Calculated properties

## ilmenite-type zinc metatitanate, point defect Ag_{Ti}, 1 in 8
DFT (r2SCAN) results
net spin magnetization integrated over the cell: 1 μB
largest local magnetic moment (spin contribution): 0.373 μB